Calculated properties

Q: What does G0W0@ωB97X-D3(BJ)//ωB97X-D3(BJ) give for gaseous AlH2(OiPr) (name: dihydrido(isopropoxo)aluminium) (remark: not checked against measurements)?
A: The binding energy of the occupied level numbered 8 from the HOMO, degenerate sets counted once is 14.2 eV, the binding energy of the occupied level numbered 9 from the HOMO, degenerate sets counted once is 14.9 eV, the binding energy of the occupied level numbered 10 from the HOMO, degenerate sets counted once is 15.5 eV, the binding energy of the occupied level numbered 11 from the HOMO, degenerate sets counted once is 17.0 eV, the binding energy of the occupied level numbered 12 from the HOMO, degenerate sets counted once is 19.5 eV and the binding energy of the occupied level numbered 13 from the HOMO, degenerate sets counted once is 22.6 eV.